{"compound": "triclinic Bi8S9O3", "space_group": "P1", "method": "MACE-MPA-0 (machine-learned potential)", "remark": "doubtful: the cell and its end members may not have kept one structure", "mixing energy relative to Bi2O3 and Bi2S3 in the P31c structure [meV/atom]": 11.47}